Computed values

At the hybrid DFT (HSE06) level, interstitial B in beta-Si3N4 (space group P63/m) (remark: a lower state may be missing; a charge may not be stable; an unsure finite-size correction; the carriers may be the host's own; the host's gap may be too narrow; this method missed its lab check) shows a (-5/-4) transition level above the valence band of 5.69 eV and a (-5/-4) transition level below the conduction band of 0.07 eV.

According to DFT (r2SCAN), a complex of vanadium on the Si site and B on the C site in 4H-SiC (space group P6₃mc, No. 186) (most favourable atomic arrangement for each defect charge) (remark: the pair may not be bound; not checked against measurements) has a (-2/-1) double acceptor level above the valence band of 2.58 eV, a pressure coefficient of the (-1/-2) transition level relative to the valence band maximum of 14 meV/GPa and a pressure coefficient of the energy separation from the (-1/-2) level up to the CBM of -12 meV/GPa.

According to DD-RSH-CAM, Cr on the Al site in Al₈SbAs₇ (space group F4̄3m, No. 216) (ordered alloy, 16e site, 3 As + 1 Sb neighbours at a mean 2.49 Å) (remark: may be too deep; less sure for a partly filled d or f shell; this method missed its lab check) has a (-1/0) acceptor level above the valence band of 0.81 eV and a (-1/0) acceptor level below the conduction band of 0.97 eV.

At the hybrid DFT (HSE06) level, a H–Sn defect pair (Hᵢ–Sn_Hf) in baddeleyite-type HfO₂ (overall spin moment 0 μB when the defect charge is +1, 1 μB when it is 0) (remark: one charge is never the lowest (negative U)) shows a (0/+1) donor level above the valence band of 4.46 eV and a (0/+1) donor level below the conduction band of 1.26 eV.

According to hybrid DFT (HSE06), Pb on the Sc site in ScAl₇N₈ (space group Cm, No. 8) (chemically ordered alloy) (remark: spin-orbit coupling matters here, and is left out; a charge may not be stable; the host's gap may be too narrow; this method missed its lab check) has a (0/+1) donor level above the valence band of 3.77 eV, a (0/+1) donor level below the conduction band of 1.58 eV, a (-1/0) acceptor level above the valence band of 3.80 eV and a (-1/0) acceptor level below the conduction band of 1.55 eV.

At the DD-r2SCAN level, Ta on the Al site in alpha-Al₂O₃ (space group R3̄c, No. 167) (N↑ − N↓ equivalent to 1 μB at q = -3 and 0 μB at q = -4, higher-lying local minimum at q = -4) (remark: one charge is never the lowest (negative U)) shows a (-4/-3) transition level above the valence band of 9.35 eV and a (-4/-3) transition level below the conduction band of 0.80 eV.

At the hybrid DFT (HSE06) level, C on La's site in cubic La2O3 (space group Ia-3) (on the 24d site with 6 O neighbours at a mean 2.45 Å) (remark: r2SCAN misplaces the host's 4f levels; a lower state may be missing; the host's gap may be too narrow; this method missed its lab check) shows a (-1/+1) transition level above the valence band of 3.56 eV and a (-1/+1) transition level below the conduction band of 1.39 eV.

At the DFT (r2SCAN) level, low-density amorphous InGaZnO₄ (4.75 g/cm³) with one O atom replaced by N (parent site O, CN = 3: Ga (1.84 Å), In (2.04 Å), In (2.11 Å)) (remark: a learned potential made the glass; not checked against measurements, and a related check on crystals missed; one site in one model) shows a (-1/+1) transition level above the valence band of 0.91 eV.

According to DFT (r2SCAN), F on S's site in 2H-MoS2 (space group P63/mmc) (net spin 0 μB at charge +1 and 1 μB at charge 0) (remark: this method missed its lab check) has a (0/+1) donor level above the valence band of 0.44 eV and a (0/+1) donor level below the conduction band of 0.55 eV.

According to rev-vdW-DF2, As_Se in free-standing monolayer GaSe (remark: such values missed their lab check) has a (0/+1) donor level above the valence band of -0.10 eV, a (0/+1) donor level below the conduction band of 1.96 eV, an absolute (+1/0) transition level (vacuum level = 0) of -6.11 eV, a (-1/0) acceptor level above the valence band of 0.78 eV, a (-1/0) acceptor level below the conduction band of 1.09 eV and an absolute (0/-1) transition level (vacuum level = 0) of -5.24 eV.

According to DFT (r2SCAN), a Zr–Si defect pair (Zr_Y–Si_Y) in cubic Y₂O₃ (space group Ia3̄, No. 206) (most favourable atomic arrangement for each defect charge) (remark: the pair may not be bound; its two charges lie on unlike sites or axes; not checked against measurements) has a (0/+2) transition level above the valence band of 3.60 eV, a pressure coefficient of the (+2/0) transition level relative to the valence band maximum of 29 meV/GPa and a pressure coefficient of the energy separation from the (+2/0) level up to the CBM of -2 meV/GPa.

At the DD-RSH-CAM level, As on the Mg site in MgZnSe₂ (space group P4̄m2, No. 115) (chemically ordered alloy) shows a (+2/+3) triple donor level above the valence band of 0.46 eV, a (+2/+3) triple donor level below the conduction band of 3.30 eV, a (+1/+2) double donor level above the valence band of 0.90 eV, a (+1/+2) double donor level below the conduction band of 2.85 eV, a (0/+1) donor level above the valence band of 2.38 eV and a (0/+1) donor level below the conduction band of 1.37 eV.

At the HISS level, a H interstitial defect in zinc-blende ZnS (space group F4̄3m, No. 216) (overall spin moment 0 μB when the defect charge is +1, 1 μB when it is 0) (remark: one charge is never the lowest (negative U); this method missed its lab check) shows a (0/+1) donor level above the valence band of 3.09 eV and a (0/+1) donor level below the conduction band of 0.83 eV.

According to DD-RSH-CAM, Nb on In's site in InAl3As4 (space group P-43m) (an ordered alloy) (remark: less sure for a partly filled d or f shell; a charge may not be stable) has a (+1/+2) double donor level above the valence band of 0.12 eV, a (+1/+2) double donor level below the conduction band of 2.14 eV, a (-1/0) acceptor level above the valence band of 2.15 eV and a (-1/0) acceptor level below the conduction band of 0.11 eV.

According to PBEsol on r2SCAN geometries, a single added Co atom in borophosphosilicate glass of composition B:P:Si = 3:2:14 (ground-state site in each structural model, averaged over models) (remark: not checked against measurements; the glass is a bond-switching model) has a (+1/+2) double donor level above the valence band of 1.40 eV, a (0/+1) donor level above the valence band of 3.04 eV and a (-1/0) acceptor level above the valence band of 3.25 eV.

According to G₀W₀@r2SCAN + r2SCAN relaxation energies, a Pd interstitial defect in normal spinel MgAl₂O₄ (remark: a lower state may be missing; less sure for a partly filled d or f shell; the host's gap may be too narrow; not converged with the cell's size; not checked against measurements) has a (0/+1) donor level above the valence band of 4.72 eV and a (-2/0) transition level above the valence band of 7.41 eV.

At the DD-RSH-CAM level, Pt on the Ge site in cristobalite-like GeSe₂ (space group I4̄2d, No. 122) (remark: spin-orbit coupling matters here, and is left out; less sure for a partly filled d or f shell) shows a (-2/-1) double acceptor level above the valence band of 1.92 eV, a (-2/-1) double acceptor level below the conduction band of 0.93 eV, a (-3/-2) triple acceptor level above the valence band of 2.51 eV and a (-3/-2) triple acceptor level below the conduction band of 0.34 eV.

At the hybrid DFT (HSE06) level, Ba on Te's site in alpha-TeO2 (space group P41212) (remark: the host's gap may be too narrow) shows a (-2/0) transition level above the valence band of 1.30 eV and a (-2/0) transition level below the conduction band of 2.89 eV.

At the r2SCAN+rVV10 on r2SCAN geometries level, an added Co atom in a-Y₂O₃ (ground-state site in each structural model, averaged over models) (remark: not checked against measurements; a learned potential made the glass; charge or spin leaves the guest in some cells) shows a (-1/0) acceptor level above the valence band of 3.64 eV.

At the r2SCAN+rVV10 level, Ag substituting for N in free-standing single-layer h-BN (remark: such values missed their lab check) shows a (+1/+2) double donor level above the valence band of -1.15 eV, an absolute (+2/+1) transition level (vacuum level = 0) of -7.19 eV, a (0/+1) donor level above the valence band of 1.02 eV, an absolute (+1/0) transition level (vacuum level = 0) of -5.02 eV, a (-1/0) acceptor level above the valence band of 4.57 eV and an absolute (0/-1) transition level (vacuum level = 0) of -1.47 eV.

According to r2SCAN+rVV10 with HSE06 band edges, Mo on the Mg site in Mg₃CdTe₄ (space group P4̄3m, No. 215) (chemically ordered alloy) (remark: spin-orbit coupling matters here, and is left out; less sure for a partly filled d or f shell; the host's gap may be too narrow) has a (+1/+2) double donor level above the valence band of 0.75 eV, a (+1/+2) double donor level below the conduction band of 2.00 eV, a (-1/+1) transition level above the valence band of 1.79 eV and a (-1/+1) transition level below the conduction band of 0.96 eV.

According to DD-PBE0 on r2SCAN geometries, an added Mo atom in a-GeS₂ (ground-state site in each structural model, averaged over models) (remark: not checked against measurements; a learned potential made the glass; the guest binds to a flaw of the glass in some cells; this method may prefer other sites; inside a band) has a (+3/+4) transition level above the valence band of -0.62 eV.

According to hybrid DFT (HSE06), a N interstitial defect in Aurivillius-phase SrBi₂Ta₂O₉ (space group Cmc2₁, No. 36) (remark: a lower state may be missing; the host's gap is unsure; this method missed its lab check) has a (0/+3) transition level above the valence band of 2.23 eV, a (0/+3) transition level below the conduction band of 1.53 eV, a (-1/0) acceptor level above the valence band of 2.23 eV, a (-1/0) acceptor level below the conduction band of 1.52 eV, a (-3/-1) transition level above the valence band of 3.37 eV and a (-3/-1) transition level below the conduction band of 0.39 eV.

At the hybrid DFT (HSE06) level, Sb on the Hf site in HfZrO₄ (space group Pc, No. 7) (overall spin moment 1 μB when the defect charge is -4, 0 μB when it is -5) (remark: one charge is never the lowest (negative U); the same atoms are lower as another defect; an unsure charge correction) shows a (-5/-4) transition level above the valence band of 4.85 eV and a (-5/-4) transition level below the conduction band of 0.77 eV.

At the hybrid DFT (HSE06) level, a Sn–Mg defect pair (Sn_Ga–Mg_Ga) in monoclinic Ga₂O₃ (most favourable atomic arrangement for each defect charge) (remark: not checked against measurements) shows a (0/+1) donor level above the valence band of 0.51 eV, a pressure coefficient of the (+1/0) transition level relative to the valence band maximum of -8 meV/GPa and a pressure coefficient of the energy separation from the (+1/0) level up to the CBM of 54 meV/GPa.

At the DD-RSH-CAM level, a Si interstitial defect in GaAl₃P₄ (space group P4̄3m, No. 215) (chemically ordered alloy) (remark: a lower state may be missing; a charge may not be stable; this method missed its lab check) shows a (+1/+2) double donor level above the valence band of 1.38 eV, a (+1/+2) double donor level below the conduction band of 1.09 eV, a (0/+1) donor level above the valence band of 1.45 eV, a (0/+1) donor level below the conduction band of 1.02 eV, a (-1/0) acceptor level above the valence band of 2.34 eV and a (-1/0) acceptor level below the conduction band of 0.12 eV.

According to hybrid DFT (HSE06), a H interstitial defect in 2H-WSe₂ (overall spin moment 0 μB when the defect charge is +1, 1 μB when it is 0) has a (0/+1) donor level above the valence band of 1.16 eV and a (0/+1) donor level below the conduction band of 0.28 eV.

According to DFT (r2SCAN), an interstitial metal atom, Ta, in organosilicate low-k dielectric (SiCOH) with [CH3]/[Si] = 2/3 (ground-state site in each structural model, averaged over models) (remark: not checked against measurements; the glass is a bond-switching model) has a (+1/+2) double donor level above the valence band of 1.49 eV and a (0/+1) donor level above the valence band of 3.39 eV.

At the DFT (r2SCAN) level, a Li–N defect pair (Liᵢ–N_O) in α-quartz SiO₂ (overall spin moment 1 μB when the defect charge is +1, 0 μB when it is 0) (remark: this method missed its lab check) shows a (0/+1) donor level above the valence band of 1.52 eV and a (0/+1) donor level below the conduction band of 5.08 eV.

At the r2SCAN+rVV10 on r2SCAN geometries level, an added Ir atom in a-Zr₂Al₂O₇ (ground-state site in each structural model, averaged over models) (remark: not checked against measurements; a learned potential made the glass) shows a (+1/+3) transition level above the valence band of 1.53 eV and a (-1/+1) transition level above the valence band of 2.89 eV.

According to r2SCAN with HSE06 band edges, K on the In site in InAl₃P₄ (space group P4̄3m, No. 215) (chemically ordered alloy) (remark: a charge may not be stable; the host's gap may be too narrow) has a (+1/+3) transition level above the valence band of 0.09 eV and a (+1/+3) transition level below the conduction band of 2.31 eV.

At the DD-r2SCAN level, a Sc–Nb defect pair (Sc_Zr–Nb_Zr) in m-ZrO₂ (most favourable atomic arrangement for each defect charge) (remark: the pair may not be bound; its two charges lie on unlike sites or axes; not checked against measurements) shows a (-2/-1) double acceptor level above the valence band of 5.02 eV, a pressure coefficient of the (-1/-2) transition level relative to the valence band maximum of 29 meV/GPa and a pressure coefficient of the energy separation from the (-1/-2) level up to the CBM of -27 meV/GPa.